Computed values

- monoclinic HfO2 (space group P21/c), vanadium (V, which isn't a vacancy) on Hf's site, charge 0, spin 1/2, about C1 symmetry, nucleus: O with 1 V at 1.95 Å and 2 Hf at 2.05 to 2.06 Å, 1.95 Å from the atom with the most spin: DD-PBE0 on HSE06 geometries isotropic ¹⁷O hyperfine coupling a 3.05 MHz, axial ¹⁷O hyperfine coupling b (A∥ = a + 2b) -3.40 MHz, quadrupole coupling eQVzz/h of ¹⁷O -2.55 MHz, net spin on the atom (in its Voronoi cell) 0.000 electrons
- alpha-aluminum oxide (space group R3̄c, no. 167), magnesium-carbon pair (Mg_{Al}–C_{Al}), charge +3, spin 3/2, about C1 symmetry, nucleus: O with 4 Al at 1.88 to 2.07 Å, 4.46 Å from the atom with the most spin: DD-PBE0 on HSE06 geometries (remark: the ground state is unsure) isotropic ¹⁷O hyperfine coupling a -11.1 MHz, axial ¹⁷O hyperfine coupling b (A∥ = a + 2b) -11.7 MHz, quadrupole coupling eQVzz/h of ¹⁷O -1.81 MHz, net spin on the atom (in its Voronoi cell) 0.202 electrons
- baddeleyite (zirconium dioxide), vacancy-aluminum pair (V_{O}–Al_{Zr}), charge +2, spin 1/2, on the O site with 3 Zr at a mean 2.09 Å, about C1 symmetry, nucleus: O with 1 Al at 1.86 Å and 1 Zr at 2.15 Å, with the most spin: r2SCAN on HSE06 geometries (remark: in a test radical the isotropic part was over 25% off the all-electron value) isotropic ¹⁷O hyperfine coupling a -96.4 MHz, axial ¹⁷O hyperfine coupling b (A∥ = a + 2b) -117 MHz
- alpha-quartz silica, sulfur-carbon pair (S_{O}–C_{Si}), charge -1, spin 1/2, about C1 symmetry, nucleus: O with 1 C at 1.36 Å and 1 Si at 1.63 Å, 1.36 Å from the atom with the most spin: r2SCAN on HSE06 geometries (remark: a lower, rearranged state exists; in a test radical the isotropic part was over 25% off the all-electron value) isotropic ¹⁷O hyperfine coupling a -18.7 MHz, axial ¹⁷O hyperfine coupling b (A∥ = a + 2b) -17.7 MHz
- magnesium oxide (space group Fm3̄m, no. 225), vacancy-nitrogen pair (V_{O}–N_{O}), charge +2, spin 1/2, about C2 symmetry, nucleus: O with 6 Mg at 2.09 to 2.12 Å, 3.02 Å from the atom with the most spin, mean of 2 alike: DD-PBE0 on HSE06 geometries isotropic ¹⁷O hyperfine coupling a -3.98 MHz, axial ¹⁷O hyperfine coupling b (A∥ = a + 2b) -3.03 MHz, quadrupole coupling eQVzz/h of ¹⁷O -0.24 MHz, net spin on the atom (in its Voronoi cell) 0.015 electrons
- β-gallium(III) oxide, indium-beryllium pair (In_{Ga}–Be_{Ga}), charge 0, spin 1/2, on the Ga site with 4 O at a mean 1.84 Å and the Ga site with 6 O at a mean 2.00 Å, about C1 symmetry, nucleus: O with 3 Ga at 1.83 to 1.95 Å, 2.96 Å from the atom with the most spin: PBEsol on HSE06 geometries isotropic ¹⁷O hyperfine coupling a -3.58 MHz, axial ¹⁷O hyperfine coupling b (A∥ = a + 2b) -6.87 MHz, quadrupole coupling eQVzz/h of ¹⁷O 4.66 MHz, net spin on the atom (in its Voronoi cell) 0.042 electrons
- cassiterite (tin dioxide), mercury atom occupying a tin lattice site (Hg_{Sn}), charge +1, spin 1/2, about C2h symmetry, nucleus: O with 2 Sn at 2.03 to 2.04 Å and 1 Hg at 2.21 Å, with the most spin, mean of 2 alike: HSE06 isotropic ¹⁷O hyperfine coupling a -58.4 MHz, axial ¹⁷O hyperfine coupling b (A∥ = a + 2b) -49.7 MHz, quadrupole coupling eQVzz/h of ¹⁷O 8.90 MHz, field-gradient asymmetry η 0.48, net spin on the atom (in its Voronoi cell) 0.304 electrons, net s spin on the atom (in its PAW sphere) 0.009 electrons
- hexagonal lanthana (space group P3̄m1, no. 164), silicon-germanium pair (Si_{La}–Ge_{La}), charge +1, spin 1/2, about C1 symmetry, nucleus: O with 5 La at 2.42 to 2.81 Å, 3.3 Å from the atom with the most spin, mean of 2 alike: DD-PBE0 on HSE06 geometries (remark: this charge is never the stable one) isotropic ¹⁷O hyperfine coupling a -10.6 MHz, axial ¹⁷O hyperfine coupling b (A∥ = a + 2b) -4.04 MHz, quadrupole coupling eQVzz/h of ¹⁷O 1.21 MHz, net spin on the atom (in its Voronoi cell) 0.032 electrons
- ordered Hf₀.₅Zr₀.₅O₂ (space group Pc, no. 7), magnesium-lanthanum pair (Mg_{Hf}–La_{Hf}), polar orthorhombic phase, Hf and Zr in alternate (001) planes, charge 0, spin 1/2, about C1 symmetry, nucleus: O with 2 Zr at 2.09 to 2.10 Å, 1 O at 2.15 Å and 1 Hf at 2.58 Å, with the most spin: DD-PBE0 on HSE06 geometries (remark: a lower, rearranged state exists) isotropic ¹⁷O hyperfine coupling a -42.8 MHz, axial ¹⁷O hyperfine coupling b (A∥ = a + 2b) -94.3 MHz, quadrupole coupling eQVzz/h of ¹⁷O -9.43 MHz, net spin on the atom (in its Voronoi cell) 0.595 electrons
- B4 zinc oxide, silicon-copper pair (Si_{Zn}–Cu_{Zn}), charge +2, spin 1/2, about C1 symmetry, nucleus: O with 1 Cu at 1.89 Å and 3 Zn at 1.96 to 2.01 Å, 1.89 Å from the atom with the most spin: r2SCAN on HSE06 geometries (remark: in a test radical the isotropic part was over 25% off the all-electron value) isotropic ¹⁷O hyperfine coupling a -42.3 MHz, axial ¹⁷O hyperfine coupling b (A∥ = a + 2b) -21.4 MHz
- hafnium silicate (space group I4₁/amd, no. 141), silicon-boron pair (Si_{Hf}–B_{Si}), charge -2, spin 1/2, about Cs symmetry, nucleus: O with 1 Si at 1.60 Å and 1 Hf at 2.17 Å, 2.28 Å from the atom with the most spin: r2SCAN on HSE06 geometries (remark: in a test radical the isotropic part was over 25% off the all-electron value) isotropic ¹⁷O hyperfine coupling a -121 MHz, axial ¹⁷O hyperfine coupling b (A∥ = a + 2b) -8.20 MHz
- zirconium silicate (space group I4₁/amd, no. 141), hydrogen-aluminum pair (Hᵢ–Al_{Si}), charge +1, spin 1/2, about C1 symmetry, nucleus: O with 1 Al at 1.81 Å and 2 Zr at 2.23 to 2.34 Å, with the most spin: PBEsol on HSE06 geometries isotropic ¹⁷O hyperfine coupling a -17.7 MHz, axial ¹⁷O hyperfine coupling b (A∥ = a + 2b) -68.7 MHz, quadrupole coupling eQVzz/h of ¹⁷O -6.57 MHz, net spin on the atom (in its Voronoi cell) 0.472 electrons
- α-quartz germania (space group P3₁21, no. 152), vacancy-hafnium pair (V_{O}–Hf_{Ge}), charge +1, spin 1/2, about C1 symmetry, nucleus: O with 2 Ge at 1.73 to 1.77 Å, 1.77 Å from the atom with the most spin: r2SCAN on HSE06 geometries (remark: this charge is never the stable one; in a test radical the isotropic part was over 25% off the all-electron value) isotropic ¹⁷O hyperfine coupling a -109 MHz, axial ¹⁷O hyperfine coupling b (A∥ = a + 2b) -12.4 MHz
- cubic yttria (space group Ia3̄, no. 206), nitrogen-nitrogen pair (N_{O}–N_{O}), charge +2, spin 1, about C2 symmetry, nucleus: O with 4 Y at 2.17 to 2.36 Å, 4.66 Å from the atom with the most spin, mean of 2 alike: DD-PBE0 on HSE06 geometries isotropic ¹⁷O hyperfine coupling a -1.08 MHz, axial ¹⁷O hyperfine coupling b (A∥ = a + 2b) -0.38 MHz, quadrupole coupling eQVzz/h of ¹⁷O -0.79 MHz, net spin on the atom (in its Voronoi cell) 0.004 electrons
- rutile (titanium dioxide), cobalt atom occupying a titanium lattice site (Co_{Ti}), charge 0, spin 1/2, about C1 symmetry, nucleus: O with 1 Co at 1.85 Å and 2 Ti at 1.96 to 2.06 Å, 1.85 Å from the atom with the most spin: HSE06 (remark: a lower, rearranged state exists) isotropic ¹⁷O hyperfine coupling a -0.96 MHz, axial ¹⁷O hyperfine coupling b (A∥ = a + 2b) -14.8 MHz, quadrupole coupling eQVzz/h of ¹⁷O -6.12 MHz, field-gradient asymmetry η 0.15, net spin on the atom (in its Voronoi cell) 0.029 electrons, net p spin on the atom (in its PAW sphere) 0.022 electrons